Calculated properties

Cs3NaAu4 (space group Pm-3m)
functional: GGA-PBEsol
remark: doubtful
one-third of the trace of the high-frequency dielectric tensor: 4.816
static refractive index n(0) averaged over directions: 2.195

trigonal Ga2Al2P3As (space group P3m1)
functional: DFT-LDA
remark: doubtful
one-third of the trace of the high-frequency dielectric tensor: 9.924
static refractive index n(0) averaged over directions: 3.150